chalcopyrite MgGeAs2 by r2SCAN → volume 24.7 Å³ per atom
V2InAlO8 (space group C2/m, monoclinic) by PBEsol → static dielectric constant 9.4
RuPdF6 (space group R-3, rhombohedral), -1% equibiaxial strain in (0001) by PBEsol → lowest optical phonon at the zone centre (negative if imaginary) 133.0 cm⁻¹
ZnCd2MgTe4 (space group R3m, rhombohedral) by SevenNet-l3i5+D3(BJ) (machine-learned potential) → elastic constant C44 10.79 GPa, Poisson's ratio (Hill average) 0.360, longitudinal speed of sound in a polycrystal 3.291 km/s, transverse speed of sound in a polycrystal 1.541 km/s, elastic Debye temperature 161.6 K